We ran hybrid DFT (HSE06) on Li₂CoAlO₄ (C2/m) and found that its calculated least direct gap is 4.55 eV and its calculated band gap with spin-orbit coupling is 4.54 eV.
We ran hybrid DFT (HSE06) on CuZn₂WO₆ (P2₁/c) and found that its calculated least direct gap is 3.37 eV and its calculated band gap with spin-orbit coupling is 3.35 eV.
We ran hybrid DFT (HSE06) on VF₄ (P2₁/c) and found that its calculated least direct gap is 4.05 eV.
When CsSrYBr₆ (P-31c) is calculated with hybrid DFT (HSE06), the calculated least direct gap is 5.93 eV and the calculated band gap with spin-orbit coupling is 5.81 eV.
When LaCuF₅ (C2/c) is calculated with hybrid DFT (HSE06), the calculated least direct gap is 4.87 eV.
We ran hybrid DFT (HSE06) on K₂Al₂Si₃O₁₀ (Fdd2) and found that its calculated least direct gap is 6.54 eV and its calculated band gap with spin-orbit coupling is 6.54 eV.
We ran hybrid DFT (HSE06) on ZnCoRhO₄ (Imma) and found that its calculated least direct gap is 2.53 eV and its calculated band gap with spin-orbit coupling is 2.52 eV.
When BeFe2Br8 (P1) is calculated with hybrid DFT (HSE06), the calculated least direct gap is 2.80 eV.
When K₄SrSi₃O₉ (Ama2) is calculated with DFT (r2SCAN), the calculated least direct gap is 4.96 eV.
We ran r²SCAN+rVV10 on Rb₂HgTeSe (P2₁/m) and found that its calculated least direct gap is 0.99 eV and its calculated band gap with spin-orbit coupling is 0.97 eV.
When CeTeI (Pmmn) is calculated with r²SCAN+rVV10, the calculated least direct gap is 1.00 eV and the calculated band gap with spin-orbit coupling is 0.93 eV.
We ran hybrid DFT (HSE06) on C₁₄H₁₄F₂N₂NiO₁₀S₂ (P-1) and found that its calculated least direct gap is 4.40 eV.
When In5GaS6 (P21/m) is calculated with DFT (r2SCAN), the calculated least direct gap is 1.29 eV.
When Ca₈Bi₄H₂O (I4/mmm) is calculated with hybrid DFT (HSE06), the calculated least direct gap is 1.43 eV, the calculated band gap with spin-orbit coupling is 0.78 eV and the calculated least direct gap with spin-orbit coupling is 0.96 eV.
When Ag₂V₂O₇ (C2/m) is calculated with hybrid DFT (HSE06), the calculated least direct gap is 1.99 eV.
When Ag₃F₅ (C2/m) is calculated with hybrid DFT (HSE06), the calculated least direct gap is 0.18 eV.